First-principles data

crystal & case & method & remark & solution energy with chemical potentials set by rutile TiO2 and m-HfO2 [eV per Ti] & ΔE_vac(doped) − ΔE_vac(undoped) with ΔE_vac taken as dopant-side face minus far face [eV] \\
\hline
a free-standing (101) film of 6 cation layers cut from tetragonal (P42/nmc) HfO2 & indexed on a 3.6 × 3.6 × 5.2 Å cell, bare, doped with 1 Ti for Hf per 45 Å² cell, dopants in the second cation layer & PBEsol on r²SCAN+rVV10 geometries & not checked against measurements; the doped film is only metastable & 0.080 & -0.01 \\